## cubic NiIrTiSc [F4̄3m, No. 216], (110) face, 4.4 Å thick layer
HISS+SOC results
calculated band gap Eg: 0.00 eV

## rhombohedral RhLa₂Se [R3̄m, No. 166], (112̄0) face, 8.2 Å thick layer
HSEsol+SOC results
vacuum work function: 2.98 eV